With DFT (PBEsol), we obtain for intermetallic Ni₂Cu₃Au₃ [P2/m, #10] a heat of formation of 0.05 eV/atom.

With DFT (r2SCAN), we obtain for Hf3RuCo2 [P-3m1] (remark: doubtful: it includes the strain energy of another functional's geometry) a heat of formation of -0.57 eV/atom.

With PBEsol+D3, we obtain for ordered In₀.₂₅Ga₀.₅Al₀.₂₅Sb [Aem2, #39] (remark: doubtful: it includes the strain energy of another functional's geometry) a heat of formation of -0.09 eV/atom.

Calculations on scandium tin antimonide (Sc₂SnSb) [Cmcm, #63] with DFT (PBEsol) yield a heat of formation of -0.83 eV/atom.